DFT results

According to r2SCAN meta-GGA, CdLi2SiSe3Te [Cm] has an electron effective mass m* of 0.20 m_0.